First-principles data

CuPS (space group Pmn21) | HSEsol | calculated electronic band gap 0.00 eV
Al4BNSb4 (space group R3m) | HSE06 | calculated electronic band gap 0.00 eV
CSi3 (space group P2/m) | optB86b-vdW | calculated electronic band gap 0.00 eV
ScZn2SbO6 (space group R3) | HSE12 | calculated electronic band gap 5.01 eV